formula & space group & system & theory & remark & result \\
\hline
Ge$_{5}$C$_{3}$ & #215 & - & SCAN & - & calculated energy gap between occupied and unoccupied states 0.000 eV \\
Cd3S2Se & P3m1 & neutral Cd-on-Se antisite, 24-atom cell & HSE06@PBE & doubtful & calculated energy gap between occupied and unoccupied states 0.189 eV \\
HfGeO$_{4}$ (hafnium germanate) & #65 & substitutional N on the O site (next to 1 Ge and 2 Hf), x_N = 25% & AM05 & - & calculated energy gap between occupied and unoccupied states 0.000 eV \\
InAl$_{2}$P$_{2}$As & #156 & substitutional Se on the P site (next to 3 Al and 1 In), x_Se = 12.5% & PBE0 & - & calculated energy gap between occupied and unoccupied states 0.000 eV \\
Sc$_{4}$C$_{3}$ & #166 & substitutional N on the C site (6-fold site), x_N = 16.7% & PBEsol & doubtful: the moment doesn't fit the electron count, so bands are partly filled on this k-mesh & calculated energy gap between occupied and unoccupied states 0.000 eV \\
InGaAlSb$_{3}$ & #156 & neutral Sb vacancy defect (next to 3 Al and 1 Ga), 24-atom host supercell & PBEsol & - & calculated energy gap between occupied and unoccupied states 0.000 eV \\
Zr$_{4}$PtPd$_{3}$Si$_{4}$ & #6 & substitutional vanadium on the Zr site (site 2 of 4), 1 out of 8 & HSEsol & doubtful: the moment doesn't fit the electron count, so bands are partly filled on this k-mesh & calculated energy gap between occupied and unoccupied states 0.000 eV; total magnetic moment per cell 0.750 μB; largest single-site spin moment (m$_{max}$) 1.830 μB \\
In$_{3}$PAsSb & #156 & - & PBEsol & - & calculated energy gap between occupied and unoccupied states 0.000 eV \\